Calculated properties

1. FeRu₄CoAl₆ (Amm2): HSE06 (remark: not the ground state; doubtful) E_form -0.75 eV per atom
2. TiWMoCo (Imm2): HSE06 (remark: doubtful: the cells may be in different spin or electronic states, so their differences needn't come from the stated change) E_form -0.03 eV per atom
3. Na2Zn3Cd5P2As4 (Fmm2): SevenNet-0 (machine-learned potential) E_form -0.16 eV per atom
4. AgCdInSe₃ (Cc): PBEsol E_form -0.42 eV per atom